First-principles data

Au₄Na₂KCs [Pmmm], 1 + 1 superlattice by DFT-PBEsol -> calculated bandgap energy 0.00 eV